First-principles data

intermetallic Ni₅Al₃ (space group Im3̄m, cubic) | HSE06 | N(E) within ~0.2 eV of EF 0.319 states/eV per atom
lead telluride PbTe₃ (space group P4/mmm, tetragonal) | SCAN (remark: doubtful) | N(E) within ~0.2 eV of EF 0.407 states/eV per atom | mean Fermi speed 11.03 10⁵ m/s
intermetallic CaMgAgY (space group F4̄3m, cubic), [110] axis strained uniaxially by +3.6% | MS2 | N(E) within ~0.2 eV of EF 0.782 states/eV per atom | mean Fermi speed 4.218 10⁵ m/s
TaAl (space group I41/amd) | HSE06 | N(E) within ~0.2 eV of EF 0.444 states/eV per atom | mean Fermi speed 6.108 10⁵ m/s
Zr3Zn (space group Pmmm) | optB86b-vdW | N(E) within ~0.2 eV of EF 0.990 states/eV per atom
Fe₂CrCSn (space group P4/mmm, tetragonal), [001] axis strained uniaxially by -3% | HSE06 | N(E) within ~0.2 eV of EF 0.350 states/eV per atom | spin polarisation of the electronic states near the Fermi level -20.66 % | largest on-site spin moment 3.092 μ_B
intermetallic Ta₂BeCo₃ (space group R3̄m, rhombohedral), lattice parameters set to Ta₂BeNb₃ values | LDA | N(E) within ~0.2 eV of EF 2.138 states/eV per atom | spin polarisation of the electronic states near the Fermi level -21.35 % | largest on-site spin moment 1.281 μ_B
intermetallic Ca₂Rh₃Zn (space group R3̄m, rhombohedral) | HSE06 | N(E) within ~0.2 eV of EF 0.358 states/eV per atom
AgIn2 (space group P4/nmm) | r²SCAN | N(E) within ~0.2 eV of EF 0.335 states/eV per atom | directionally averaged bare plasma frequency 7.689 eV | ab-plane unscreened plasma frequency 8.161 eV | unscreened plasma frequency along c 6.647 eV | (ρλ)_avg over directions 11.40 10⁻¹⁶ Ω m² | product of resistivity and electron mean free path in the ab plane 10.32 10⁻¹⁶ Ω m²
intermetallic Ru₃Cu₂Ag (space group P3m1, trigonal), lattice parameters set to Ru₃Ir₂Ag values | MGGAC | N(E) within ~0.2 eV of EF 0.721 states/eV per atom | spin polarisation of the electronic states near the Fermi level -11.58 % | largest on-site spin moment 1.228 μ_B
titanium molybdenum ruthenium nitride TiMo₂RuN₂ (space group Imm2, orthorhombic) | HISS | N(E) within ~0.2 eV of EF 0.218 states/eV per atom
ordered Mg₀.₂Zn₀.₈ (space group I4/m, tetragonal) | LDA | N(E) within ~0.2 eV of EF 0.317 states/eV per atom
CaTaN2 (space group R-3m) | HSEsol+SOC | N(E) within ~0.2 eV of EF 0.258 states/eV per atom | mean Fermi speed 7.092 10⁵ m/s
Pd2Tl3 (space group P-3m1), -2.4% biaxial strain in the (10-10) plane | HSE06 | N(E) within ~0.2 eV of EF 0.236 states/eV per atom | strain energy 7.920 meV per atom | average in-plane stress (tensile positive) -2.496 GPa
intermetallic NbNi₄Ga (space group C2/m, monoclinic), +2% (010) biaxial strain | r²SCAN | N(E) within ~0.2 eV of EF 0.730 states/eV per atom | strain energy 4.230 meV per atom | average in-plane stress (tensile positive) 2.444 GPa
intermetallic MoRuAu (space group I4mm, tetragonal) | OFR2 | N(E) within ~0.2 eV of EF 0.888 states/eV per atom | mean Fermi speed 2.448 10⁵ m/s